Simulation summary

[vdW-DF2] Fe₉PtNi₂ in P4/mmm, #123, neutral missing iron atom (next to 4 Fe and 4 Ni), 24-atom cell: DOS near E_F (about ±0.4 eV) = 1.169 states/eV per atom, near-E_F spin polarization = -28.55 %, total spin moment m_s of the cell = 45.63 Bohr magnetons, largest on-site spin moment = 2.605 Bohr magnetons
[DFT-HSE06] TiAl3-type Pd₃In, germanium atom occupying an indium lattice site, 1 in 8: substitution energy E_sub = 0.57 eV
[DD-r²SCANH] Al₄NP₃ in R3m, #160, antimony atom occupying a phosphorus lattice site (site 3 of 3), 1 in 12: computed largest gap near E_F = 0.735 eV, computed ε(lowest unoccupied) − ε(highest occupied) = 0.735 eV
[r²SCAN+D3(BJ)] TaNb4Ge3 in I4/mcm, (100) surface, 10.1 Å film: specific surface energy = 2.94 J/m2
[SevenNet-l3i5 (machine-learned potential)] AlSiS₃ in P3̄1m, #162: atomic volume = 19.6 Å³ per atom
[DFT-PBEsol] HfFeRhAl in F4̄3m, #216: DOS near E_F (about ±0.2 eV) = 0.096 states/eV per atom, Hill-averaged shear modulus G_H = 109.0 GPa, polycrystalline Young's modulus (Hill) = 277.1 GPa, elastic constant C11 = 353.5 GPa, elastic constant C12 = 125.8 GPa, elastic constant C44 = 105.9 GPa
[r²SCAN+SOC] InGa₁₄Al₉N₁₅P₉ in P31m, #157: DOS near E_F (about ±0.4 eV) = 0.055 states/eV per atom
[r²SCAN+rVV10] MgV₂O₂F₈ in C2/m, #12: atomic volume = 13.8 Å³ per atom
[DFT-r2SCAN] Nb₂CSe₂, phosphorus atom occupying a carbon lattice site in a sheet, 1 in 9: substitution energy E_sub = 0.05 eV
[DFT-r2SCAN] MgCd₃S₂Se₂ in R3m, #160, (112̄0)-oriented surface, 6.3 Å film: specific surface energy = 0.46 J/m2
[TM] TiSe2 in P63/mmc: DOS near E_F (about ±0.4 eV) = 0.462 states/eV per atom
[DFT-HSE06] RaAg₂SiSe₄ in I222, #23: computed band gap = 1.46 eV
[optPBE-vdW] La₂Sc₄Ge₃O₂ in I4/mmm, #139 (remark: doubtful: it includes the strain energy of another functional's geometry): formation enthalpy = -1.75 eV per atom
[r²SCAN+D4] MgCu₂SiSTe₃ in Cm, #8, iodine atom occupying a tellurium lattice site (site 1 of 2), 1 in 12: total spin moment m_s of the cell = 1 Bohr magnetons, largest on-site spin moment = 0.199 Bohr magnetons
[MS-B86bl] Co₅Pd in P4/mmm, #123, (110)-oriented surface, 7.2 Å film: magnetic moment = 1.59 μ_B/atom
[PET-OMat-S (machine-learned potential)] SiC2N4 in Pn-3m, Ru substituting for Si, 1 in 8: substitution energy E_sub = 5.76 eV
[DFT (LDA)] CdNiF₄, (010)-cut slab, about 10 Å thick ({110} on the underlying tetragonal axes), with Br for the outermost F: computed band gap = 0.00 eV
[WC] MgSc₂Pd₃ in P4/mmm, #123: computed band gap = 0.00 eV
[HSE12] Zn2OS in I-42d, (110) surface, 3.5 Å film: electron affinity (EA) = 2.97 eV
[MACE-MPA-0 (machine-learned potential)] InAlN2 in R3m, C substituting for N (next to 1 Al and 3 In), 1 in 16: substitution energy E_sub = 2.80 eV
[DFT-PBEsol] InGaAlSb3 in Pm, Cd substituting for Al (site 2 of 2), 1 in 4: computed ε(lowest unoccupied) − ε(highest occupied) = 0.000 eV
[DFT-HSE06] AgNCO in P2₁/m, #11, chromium atom occupying a silver lattice site, 1 in 8 (remark: doubtful: it includes the strain energy of another functional's geometry): substitution energy E_sub = -0.56 eV
[DFT-HSE06] BaSrAg₂Te₂F₂ in P4mm, #99, bismuth atom occupying a tellurium lattice site (site 2 of 2), 1 in 8 (remark: doubtful): total spin moment m_s of the cell = 1 Bohr magnetons
[DFT-HSE06] Hf₂TiVN₄ in R3̄m, #166 (remark: doubtful: it includes the strain energy of another functional's geometry): formation enthalpy = -1.56 eV per atom